With r2SCAN meta-GGA, we obtain for the lutetium copper oxide LuCu2O4 (space group I41/a) (-2% uniaxial deformation along [001]) a mean lateral strain ε_lat of 0.685 %. With r2SCAN+D3(BJ), we obtain for Al6Se5S (space group P3m1) a compression modulus of 32 GPa. Calculations on NiAs-type AlAs (space group P63/mmc) (+1% uniaxial deformation along [0001]) with HSEsol+SOC yield an average DOS within approximately ±0.2 eV of the Fermi level of 0.154 states/eV per atom, an avg. Fermi velocity vF of 6.955 10⁵ m/s, a strain energy of 0.657 meV atom⁻¹ and a stress along the uniaxial loading direction (positive for tension) of 1.300 GPa. With BEEF-vdW, we obtain for LaOs2In2B (space group P4/mmm) a ΔEf of -0.16 eV per atom. Calculations on HfTe2I2 (space group P-1) with r2SCAN+D3(BJ) yield a ΔEf of -0.91 eV per atom. With PET-OMAD-S (machine-learned potential), we obtain for Y3Ga2SiGe (space group Cm) a Voigt–Reuss–Hill shear modulus of 49.67 GPa, a Young's modulus (Voigt–Reuss–Hill average) of 123.2 GPa, a Voigt-Reuss-Hill Poisson ratio ν_VRH of 0.241, an isotropic aggregate VP of 5.059 km s⁻¹, a polycrystalline transverse sound velocity of 2.956 km s⁻¹ and a Debye characteristic temperature from elastic data of 352.9 K. With r2SCAN meta-GGA, we obtain for Rb2UO4 (space group I4/mmm) (remark: without LO-TO splitting) a maximum zone-center phonon frequency (no LO-TO splitting) of 675 cm^-1. With TPSS, we obtain for Fe2ZnSi (space group P4/mmm) (+3% uniaxial strain along [001]) an average DOS within approximately ±0.2 eV of the Fermi level of 0.938 states/eV per atom, an avg. Fermi velocity vF of 2.692 10⁵ m/s, a spin polarisation in the vicinity of the Fermi level of -64.25 % and a largest atomic spin magnetic moment of 0.799 μB.